intermetallic ThMgRh2 [Fm-3m, no. 225] by r2SCAN+rVV10 -> net spin moment 0.00 Bohr magnetons per atom
AsNbO10WZr [P2, no. 3] by r2SCAN+rVV10 -> net spin moment 0.00 Bohr magnetons per atom
intermetallic Ta2Fe4InGa [P4/mmm, no. 123] by r2SCAN -> net spin moment 0.00 Bohr magnetons per atom
rhenium boride Re2B [P63/mmc, no. 194] by r2SCAN+rVV10 -> net spin moment 0.00 Bohr magnetons per atom
copper cadmium aluminum sulfide CuCdAlS3 [Cm, no. 8] by HSE06 -> net spin moment 0.00 Bohr magnetons per atom
B2BiHf2 [P-6m2, no. 187] by r2SCAN -> net spin moment 0.00 Bohr magnetons per atom
lead titanium oxide Pb6TiO8 [P21/c, no. 14] by r2SCAN -> net spin moment 0.00 Bohr magnetons per atom
copper beryllium oxide CuBe4O5 [P-4m2, no. 115] by r2SCAN+U -> net spin moment 0.00 Bohr magnetons per atom